First-principles data

r2SCAN run on Pd₆Pt₂Bi in C2/m, monoclinic finished: average volume per atom = 15.9 Å^3/atom
r2SCAN run on Sc2TiAuN in P4/mmm finished: average volume per atom = 15.8 Å^3/atom
r2SCAN+U run on Ba₂FePtO₆ in R-3m, rhombohedral finished: average volume per atom = 13.7 Å^3/atom
r2SCAN run on Pd₂Sn in P6₃/mmc, hexagonal finished: average volume per atom = 16.8 Å^3/atom
r2SCAN run on WCrMn in Imma, orthorhombic finished: average volume per atom = 12.9 Å^3/atom
r2SCAN run on KSrBO₃ in P6₃/mmc, hexagonal finished: average volume per atom = 15.3 Å^3/atom
r2SCAN run on Sr₂FeRh₂ in C2/c, monoclinic finished: average volume per atom = 22.9 Å^3/atom
r2SCAN run on Ag2AuZn2 in C2/m finished: average volume per atom = 16.0 Å^3/atom
r2SCAN run on Mn₂CuSn₂ in Pmma, orthorhombic finished: average volume per atom = 17.7 Å^3/atom
r2SCAN run on NaTiIO₆ in P-31c, trigonal finished: average volume per atom = 12.9 Å^3/atom
r2SCAN+rVV10 run on PaOTeBr in R3m finished: average volume per atom = 24.6 Å^3/atom
r2SCAN run on Ni2PdAl3 in P4/mmm finished: average volume per atom = 12.6 Å^3/atom
r2SCAN+rVV10 run on C₁₆H₁₂N₂S₃ in P-1, triclinic finished: average volume per atom = 10.8 Å^3/atom
r2SCAN+U run on Ba₃Fe₂O₇ in I4/mmm, tetragonal finished: average volume per atom = 13.9 Å^3/atom
r2SCAN run on CeCuGe₂ in Cmcm, orthorhombic finished: average volume per atom = 19.6 Å^3/atom
r2SCAN run on Ir₅Sn₆Bi in I4mm, tetragonal finished: average volume per atom = 20.3 Å^3/atom
r2SCAN run on DyRu₂Zn₂₀ in Fd-3m, cubic finished: average volume per atom = 15.1 Å^3/atom
r2SCAN run on AgPdMoO₅ in C2/c, monoclinic finished: average volume per atom = 15.4 Å^3/atom
r2SCAN+rVV10 run on C₁₀H₁₂Br₂O₂ in P-1, triclinic finished: average volume per atom = 10.2 Å^3/atom
r2SCAN run on Ti₄FeCo in Cmmm, orthorhombic finished: average volume per atom = 14.4 Å^3/atom
r2SCAN run on Ba₂Au₄Zn₃Bi in P-4m2, tetragonal finished: average volume per atom = 24.1 Å^3/atom
r2SCAN run on La2CoNi3Si4 in P-4m2 finished: average volume per atom = 16.3 Å^3/atom
r2SCAN+rVV10 run on C₁₁H₂₁AuCl₄N₂ in Cmc2₁, orthorhombic finished: average volume per atom = 10.5 Å^3/atom
r2SCAN+U+rVV10 run on RbTlFe₂Cl₈ in C2/m, monoclinic finished: average volume per atom = 30.8 Å^3/atom